| Compound | Symmetry | Method | Calculated electronic band gap E$_g$ with SOC included [eV] |
|---|---|---|---|
| SrGa3Sn | Imm2 | r²SCAN | 0.00 |